Simulation summary

| crystal | symmetry | method | result |
|---|---|---|---|
| NaMgAlF6 | R3 | r2SCAN meta-GGA | magnetization M 0.00 Bohr magnetons per atom |
| Ac$_{2}$LuO$_{6}$Sc | P2$_{1}$/m, no. 11 | HSE06 hybrid DFT | magnetization M 0.00 Bohr magnetons per atom |
| C$_{2}$KNa | Pnma, no. 62 | r2SCAN meta-GGA | ρ 1.87 g cm⁻³; energy relative to competing phases 133 meV per atom; cohesive energy E$_{c}$ 4.19 eV/atom |
| As$_{3}$Mn$_{2}$SbSr$_{2}$ | Imm2, no. 44 | r2SCAN meta-GGA | average volume per atom 24.5 A^3/atom |
| CdK$_{4}$P$_{2}$ | R-3m, no. 166 | r2SCAN meta-GGA | ρ 2.17 g cm⁻³; energy relative to competing phases -68 meV per atom; cohesive energy E$_{c}$ 2.08 eV/atom |
| PbNi2F6 | P-31m | r2SCAN+U | heat of formation -2.39 eV/atom |
| Cl$_{4}$Re | P2$_{1}$2$_{1}$2, no. 18 | HSE06 hybrid DFT | computed E$_{g}$ 2.16 eV |
| FeHfO$_{3}$ | Cmcm, no. 63 | r2SCAN meta-GGA | heat of formation -2.73 eV/atom |
| Br$_{3}$CrI$_{4}$Mn$_{2}$ | R-3m, no. 166 | r2SCAN+rVV10 | average volume per atom 32.4 A^3/atom |
| Ge$_{2}$STe | Cm, no. 8 | DFT (PBE) | magnetization M 0.00 Bohr magnetons per atom |
| IrOs$_{3}$W | P2$_{1}$/m, no. 11 | r2SCAN meta-GGA | magnetization M 0.00 Bohr magnetons per atom |
| GdRh2Si | Pnma | r2SCAN meta-GGA | heat of formation -1.00 eV/atom |
| Br$_{2}$NbS$_{2}$ | C2/m, no. 12 | r2SCAN+rVV10 | heat of formation -1.01 eV/atom |
| LiAsF$_{6}$·H$_{2}$O | Imma, no. 74 | r2SCAN+rVV10 | ρ 3.09 g cm⁻³; energy relative to competing phases -2 meV per atom; cohesive energy E$_{c}$ 3.80 eV/atom |
| F$_{4}$FeLi | Cm, no. 8 | r2SCAN+U | largest atom-resolved magnetic moment 3.92 μ_B; saturation magnetic polarisation J$_{s}$ 0.00 T; min(E$_{non}$-FM) − E$_{FM}$ -50 meV per magnetic atom |
| Cr$_{3}$O$_{8}$Rb | C2/m, no. 12 | r2SCAN+U | computed E$_{g}$ 1.92 eV |